Crystal & Space group & System & Functional & Surface formation energy [J m-2] \\
\hline
In2CO(11-20) slab & R3m & 5.5 Å slab & MACE-MPA-0 (machine-learned potential) & 0.91 \\
Ra (radium) & Im-3m & (110) facet, 10.7 Å slab & r2SCAN & 0.27 \\